Crystal	Space group	Case	Method	Remark	Result
α-cristobalite SiO2(101) with an F coverage of 4.9 nm⁻²	-	ligand transfer F* + Hacac → acac* + HF, which hands acac to a top Si atom (originally bonded to 3 O and 1 F), 1.63 nm² supercell	ωB97M-V//r2SCAN+rVV10	r2SCAN+rVV10 missed its lab check on barriers; the product has a lower form	overall barrier (largest rise from any state to a later one, desorption included) 1.23 eV
lone indium (In) atom on free-standing monolayer h-BN with a six-atom vacancy cluster forming one ring	-	in its adsorbed configuration	r2SCAN+rVV10	-	Bader charge of In 0.85 e; Hirshfeld moment of In 0.13 μB; net spin moment 1 μB; shortest In-N distance 2.16 Å; shortest In-B distance 2.48 Å
amorphous indium gallium zinc oxide with an atomic ratio of In:Ga:Zn = 1:3:2	-	O atom (bonded to 2 In and 1 Ga; 1.90 Å from the defect) at an O vacancy (charge +2; the missing O was bonded to 2 In, 1 Ga and 1 Zn; nearest metals Ga at 2.1 Å, In at 2.3 Å, Zn at 2.5 Å, In at 2.7 Å and Ga at 3.6 Å)	LAK on r2SCAN geometries	such values missed their lab check; a learned potential made the glass; includes a lasting rearrangement of the glass	quadrupole coupling C_Q of ¹⁷O 4.61 MHz
Hf on W's site in amorphous W2N	-	mean over sites	DFT (r2SCAN)	not checked against measurements; a learned potential made the glass; some hops don't start from their lowest state; sites were chosen for an easy hop of the host's atom	barrier to hop into a neighbouring W vacancy 0.78 eV
supported Au_3 cluster on a single layer of WS2	-	most stable isomer not lying flat on the surface	r2SCAN+rVV10	-	shortest Au-Au distance within the cluster 2.58 Å; shortest distance to a surface S atom 2.32 Å; net Bader charge on the cluster -0.01 e; net Hirshfeld spin moment on the cluster 0.5 μB; adhesion energy against the free cluster frozen in this shape (positive if bound) 2.09 eV
gas-phase dissociation GeMeI2 → GeI2 + CH3	-	-	CCSD(T)//ωB97X-D3(BJ)	not checked against measurements	bond dissociation energy at 0 K 1.42 eV
bare Cu(111)	-	band of the skeletal bend at CH bonded to two C (mixed with the bend of CH bonded to two C and Cu; C-C stretch of CH bonded to two C; the 2nd highest in wavenumber of 5 such; one mode per cell) at the reacting site after the step aniline → NHPh* + H* (aniline dissociates at a bond to H), 0.9 nm² cell	DFT (PBEsol)	not checked against measurements; the product may have lower forms	infrared intensity (per cell, field normal to the surface) 0.3 km/mol
the Σ33 (225)[1-10] symmetric tilt grain boundary in rock-salt MgO	-	-	DFT (PBEsol)	from thin grains and few k-points, so it can be tenths of an eV off; the two grains' band edges are offset, which narrows the gap	highest occupied level relative to the bulk valence band maximum 0.50 eV; lowest empty level relative to the bulk conduction band minimum -1.28 eV
hafnon (HfSiO4)	-	N substituting for O (N_O), charge +3, spin 1, about C1 symmetry, nucleus: O with 1 Si at 1.63 Å and 2 Hf at 2.10 to 2.34 Å, 2.69 Å from the atom with the most spin	r2SCAN on HSE06 geometries	this charge is never the stable one; a lower, rearranged state exists; in a test radical the isotropic part was over 25% off the all-electron value	isotropic ¹⁷O hyperfine coupling a -5.55 MHz; axial ¹⁷O hyperfine coupling b (A∥ = a + 2b) -2.65 MHz
electron-impact ion-pair formation from gas-phase Hf(CF3)Cl3 giving rearranged Hf(CF3)Cl2⁺ and Cl⁻	-	-	r2SCAN-D4//ωB97X-D3(BJ)	not checked against measurements	thermochemical threshold energy at 0 K 7.54 eV
monoclinic HfO2	-	Cr substituting for Hf (Cr_Hf), charge +1, spin 1/2, about C1 symmetry, nucleus: Cr with 6 O at 1.64 to 2.22 Å, part of the defect and with the most spin	hybrid DFT (HSE06)	transition-metal guests' couplings missed their lab check; the orbital term is left out, and may be large	principal ⁵³Cr hyperfine value (smallest in size) -2.72 MHz; principal ⁵³Cr hyperfine value (middle in size) 3.22 MHz; principal ⁵³Cr hyperfine value (largest in size) 81.8 MHz; core-polarization part of the isotropic ⁵³Cr hyperfine coupling 68.4 MHz
bare Mo(110)	-	reaction SiMe2(NMe2)2 → C6H17N2Si* + H* (by C-H scission; SiMe2(NMe2)2 = bis(dimethylamino)dimethylsilane), 1.12 nm² cell, gas at 10 Pa	transition-state theory on r2SCAN+rVV10	this method missed its lab check on sticking probabilities; with estimated vibrations	log10 of the reverse rate constant in s⁻¹ (250 °C) 0.6; log10 of the reaction probability per collision (250 °C) 0.0
the gas-phase reaction RuCp2 + SiH(OSiH3)3 → RuHCp + Si(OSiH3)3(cyclo[CHCHCHCHCH])	-	second reactant: a molecular model of a hydride; surface modeled: silica	ωB97X-D3(BJ)	-	Ru-H distance (new bond in the first product) 1.66 Å; Ru-H Mayer bond order (new bond in the first product) 0.91; Hirshfeld charge on the Ru in the first product 0.30 e; Si-C distance (new bond in the second product) 1.87 Å; Si-C Mayer bond order (new bond in the second product) 0.98; Hirshfeld charge on the Si at the reaction site in the second product 0.56 e
a-MoO3 surface (4.1 OH nm⁻²) representing the native oxide of molybdenum	-	reaction O-H* + HfCl4 → O-HfCl3* + HCl at a full inhibitor layer of butylphosphonic acid (bound by BuPO3H2 + OH* → PC4H10O3* + H2O; 3.4 per nm²), less one molecule per cell,, 1.46 nm² surface unit cell, gas-phase pressure of 10 Pa	transition-state theory on r2SCAN+rVV10	not checked against measurements; from a constrained structure, not a true saddle; one patch of a glass that a learned potential made; the reference layer relaxed to a lower form; with estimated vibrations	Arrhenius activation energy of the reaction from the adsorbed state (250 °C) 0.54 eV; log10 of the prefactor of the reaction from the adsorbed state in s⁻¹ (250 °C) 13.1; log10 of the rate constant of the reaction from the adsorbed state in s⁻¹ (250 °C) 7.9; log10 of the reaction probability per collision (250 °C) 0.0
isolated Rh atom on suspended single-layer h-BN containing a V_B, strained 6% biaxially in tension	-	-	HSE06+rVV10 on r2SCAN+rVV10 geometries	not checked against measurements; leaving the opening costs more	barrier to pass through the sheet from where it lands 1.17 eV
gaseous InCl3⁻	-	doublet, anion of: indium trichloride	ωB97X-D3(BJ)	-	In-Cl distance (center to ligand) 2.428 Å; Cl-In-Cl angle 107 degrees
ZnSe	#216	glide on (111) with slip vector 1/6[11-2], glide set, 3% compressive strain normal to the slip plane, including the work done against the constant normal stress	DFT (r2SCAN)	-	slip vector length 2.313 Å
gaseous Mn(MeCp)(CO)2	-	name: dicarbonyl(methylcyclopentadienyl)manganese	ωB97X-D3(BJ)	a ground state's spin is unsure	zero-point energy 3.526 eV
non-defect O atom near the interface of a-InGaZnO4 with an a-SiO2 overlayer (interface model 2)	-	1.8 Å into the amorphous SiO2 from interface 2, total charge +1, reaction: O-H → H on another O, sought towards the channel's middle	HSE06 + transition-state theory with a kT/h prefactor	one path at one site in one model; not checked against measurements	log10 of the zero-point-corrected forward rate per second (at 125 °C) 3.4; log10 of the zero-point-corrected forward rate per second (at 400 °C) 7.5
the gas-phase dissociative electron attachment e⁻ + SiH(NEt2) → Si(NEt2)⁻ + H	-	-	B2GP-PLYP-D3(BJ)//ωB97X-D3(BJ)	not checked against measurements; a ground state's spin is unsure	thermochemical threshold energy at 0 K 3.06 eV
H-terminated Si(111) with one H per top-layer Si atom	-	etch step (*Si)2SiF2 + HF(g) + H2O(g) → (*Si)SiF3 + *SiH + H2O(g) (HF breaking the Si-Si back bond, with H2O as the proton's relay; once the site has reacted with 1 HF), 1.15 nm² supercell	r2SCAN+rVV10	-	Si-F distance at the transition state (a bond that the reaction forms) 1.65 Å; O-H distance at the transition state (a bond that the reaction forms) 0.97 Å; Si-H distance at the transition state (a bond that the reaction forms) 1.80 Å; F-H distance at the transition state (a bond that the reaction breaks) 2.11 Å; O-H distance at the transition state (a bond that the reaction breaks) 1.27 Å; Si-Si distance at the transition state (a bond that the reaction breaks) 2.98 Å
reaction of Si(OSiH3)2(OCH3)–OSiH3 (model compound for SiO2) with HF and the H3O⁺ ion that cleaves the Si–O linkage in water	-	1 M pre-complexed etchant, +3 explicit H2O, associative route	LC-ωPBE-D3(BJ)/SMD//B3LYP-D4	this method missed its lab check	Gibbs energy of the product complex relative to the separated reactants (25 °C) 24.3 kJ/mol
Ge–O bond breaking by H3PO4(aq) in the oxide of SiGe modeled as a Ge(OH)3-OSiH3 cluster	-	extra explicit waters: 3, etchant: 1 M, mechanism: associative	LC-ωPBE-D3(BJ)/SMD//B3LYP-D4	this method missed its lab check	Gibbs energy of the reactant complex relative to the separated reactants (25 °C) 18.1 kJ/mol; Gibbs energy of the first transition state relative to the separated reactants (Ge-O forms, 25 °C) 32.8 kJ/mol; Gibbs energy of the first intermediate relative to the separated reactants (adduct, 25 °C) 19.3 kJ/mol; Gibbs energy of the second transition state relative to the separated reactants (H transfer, 25 °C) 39.0 kJ/mol; Gibbs energy of the second intermediate relative to the separated reactants (adduct, 25 °C) 40.6 kJ/mol; Gibbs energy of the product complex relative to the separated reactants (25 °C) 24.1 kJ/mol
an isolated pair of neutral Sr and Tl atoms	-	lowest electronic state found, relative to the separate atoms	scalar-relativistic PBE0	not checked against measurements	interaction energy (0.8 Å apart) 702.4 eV; interaction energy (0.9 Å apart) 433.5 eV; interaction energy (1 Å apart) 274.4 eV
the reaction Ir(C2H4)2(Cp)* → Ir(C2H4)2* + (Cp)* on Al/Ir-terminated IrAl(110)	-	-	RPBE//rev-vdW-DF2	the path may rise further; a lower path, on which other bonds change too, may exist; only an estimate, as no saddle converged; the reactant is unbound in this method, so this means little	activation barrier from the adsorbed reactant 2.26 eV
Cu(acac) adsorbed on Al-terminated θ-CuAl2(001)	-	acac: acetylacetonate	rev-vdW-DF2	the surface itself rearranges	net Bader charge on the adsorbate -3.29 e; work function change on adsorption (one adsorbate per 1.46 nm²) -0.23 eV; highest harmonic wavenumber of the adsorbate 3070 cm-1
adsorbed Al(C2H5)Cl2 on Al/Ni-terminated NiAl(110)	-	-	rev-vdW-DF2	this method missed its lab check on binding energies	harmonic free energy of adsorption at 10 Pa (200 °C) -0.31 eV; harmonic free energy of adsorption at 10 Pa (300 °C) -0.04 eV; harmonic free energy of adsorption at 10 Pa (400 °C) 0.23 eV
H-transfer step from adsorbed W(CH3) to the W(110) surface, W(CH3)* → W(CH2)* + H*	-	-	r2SCAN+rVV10//rev-vdW-DF2	the same calculation in rev-vdW-DF2 missed its lab check	activation barrier from the adsorbed reactant 0.47 eV
GaN(0001), with OH on three in four of the top Ga atoms and H2O on the rest, after replacing 1.0 OH per nm² by F	-	reaction OH(surface) + HF(g) → F(surface) + H2O(g), 1.05 nm² cell	HSE06//r2SCAN+rVV10	not checked against measurements; the polar slab has an unscreened field; the starting surface has a lower form	mean reaction energy (from zero up to this coverage) -0.41 eV
theta-Al2O3	#12	N substituting for O (N_O), charge +2, spin 1/2, on the O site with 3 Al at a mean 1.83 Å, about C1 symmetry, nucleus: Al with 3 O at 1.72 to 1.75 Å and 1 N at 1.91 Å, 1.91 Å from the atom with the most spin	DD-PBE0 on HSE06 geometries	-	quadrupole coupling eQVzz/h of ²⁷Al 9.40 MHz; net spin on the atom (in its Voronoi cell) 0.002 electrons
F–F pair (neutral atoms, isolated)	-	lowest state found, referenced to the free atoms	scalar-relativistic LDA	not checked against measurements	interaction energy (1.3 Å apart) -3.224 eV
O vacancy with 2 Al in place of Zr and Hf beside it near the interface of orthorhombic Hf0.5Zr0.5O2(100) on amorphous SiO2	-	in o-Hf0.5Zr0.5O2, 0.7 Å away from interface 1	HISS	one site in one model; a hybrid's energy for a metal is a doubtful reference; not checked against measurements	passivation reaction energy (negative if exothermic) exchanging atoms with fcc Al, hcp Zr and hcp Hf (Fermi level at mid-gap of orthorhombic Hf0.5Zr0.5O2) 4.55 eV